Simulation summary

compound & symmetry & method & reflectivity at 450 nm [%] & reflectivity at 550 nm [%] & reflectivity at 633 nm [%] & reflectivity at 650 nm [%] \\
\hline
Mg3Pd2AuGa3 & P-62m & DFT-r2SCAN & 52 & 72 & 78 & 78 \\
Mn2NbSi & Fm-3m & DFT-r2SCAN & 53 & 49 & 46 & 46 \\